reaction MoH2(cyclo[C(CHCH3)CHCHCHCH])(EtCp)* → MoH2(EtCp)* + cyclo[C(CHCH3)CHCHCHCH]* on Mo(110); harmonic transition-state theory on rev-vdW-DF2 (remark: this method missed its lab check on barriers); log10 k_fwd (s⁻¹) at 200 °C 10.4; log10 k_fwd (s⁻¹) at 300 °C 10.9; log10 k_fwd (s⁻¹) at 400 °C 11.2; log10 of the reverse rate constant in s⁻¹ at 300 °C, per site at unit coverages 7.9
transfer of one O atom from adsorbed CH3NC(CH3)(O)NCH3 to the Ru(10-11) surface to leave adsorbed Me-amd, Me-amd: N,N'-dimethylacetamidinate; harmonic transition-state theory on optB88-vdW//rev-vdW-DF2 (remark: the same calculation in rev-vdW-DF2 missed its lab check on barriers); log10 k_fwd (s⁻¹) at 200 °C 9.1; log10 k_fwd (s⁻¹) at 300 °C 9.8; log10 k_fwd (s⁻¹) at 400 °C 10.4; log10 of the reverse rate constant in s⁻¹ at 300 °C, per site at unit coverages -1.6
Rh(C2H5)(PF3)2 + H → Rh(PF3)2 + C2H6 reaction with all species adsorbed on Rh(111); harmonic transition-state theory on RPBE//rev-vdW-DF2; log₁₀(k1/s⁻¹), forward step, per site with θ = 1 for each adsorbed reactant, T = 200 °C 6.2; log₁₀(k1/s⁻¹), forward step, per site with θ = 1 for each adsorbed reactant, T = 300 °C 7.5; log₁₀(k1/s⁻¹), forward step, per site with θ = 1 for each adsorbed reactant, T = 400 °C 8.3; log10 of the reverse rate constant in s⁻¹ at 300 °C, per site at unit coverages 2.8